[rev-vdW-DF2] clean Co(0001), band of the C-H stretch of CH bonded to two C and Co (2 modes per cell) at the reacting site after the step aniline → NHPh* + H* (aniline dissociates at a bond to H), simulation cell of 0.8 nm² (remark: the product may have lower forms): mean length of the bonds involved in the stretch = 1.094 Å